According to WC, the rubidium indium hydride Rb$_2$InH$_5$ (I4mm, No. 107) has a formation energy of -0.2 eV per atom. At the DFT-LDA level, intermetallic YNi$_2$Ga (P6$_3$/mmc, No. 194) (remark: doubtful: it includes the strain energy of another functional's geometry) shows a formation energy of -0.6 eV per atom. At the PET-MAD-S 1.6 (machine-learned potential) level, intermetallic YPdAu$_4$ (R3m, No. 160) shows a formation energy of -0.6 eV per atom. At the HSE06 hybrid DFT level, intermetallic V$_2$In (I4/mmm, No. 139) shows a formation energy of 0.0 eV per atom. At the OFR2 level, PtLaGe$_2$As (I4mm, No. 107) shows a formation energy of -0.8 eV per atom. At the DFT (PBEsol) level, Ga$_2$Al$_3$Sb$_2$As$_3$ (Cm, No. 8) shows a formation energy of -0.3 eV per atom. According to BEEF-vdW, Nb$_2$W$_2$CN$_3$ (Amm2, No. 38) (remark: doubtful: it includes the strain energy of another functional's geometry) has a formation energy of -0.6 eV per atom. According to MACE-MPA-0 (machine-learned potential), the barium lutetium oxide Ba$_2$Lu$_2$O$_5$ (P4/mmm, No. 123) has a formation energy of -3.3 eV per atom. At the DFT (PBEsol) level, ordered Si$_{0.5}$Ge$_{2.5}$N$_4$ (Cc, No. 9) shows a formation energy of -0.3 eV per atom. According to vdW-DF3-opt1, Ga$_3$NSbAs (Cc, No. 9) (remark: doubtful: it includes the strain energy of another functional's geometry) has a formation energy of -0.1 eV per atom. At the HSE06 hybrid DFT level, Hf$_2$Zn$_2$SO$_5$ (P1, No. 1) shows a formation energy of -2.4 eV per atom. According to DFT (PBEsol), TlSe-type In$_{0.5}$Ga$_{0.5}$Se (I4/mcm, No. 140) has a formation energy of -0.5 eV per atom.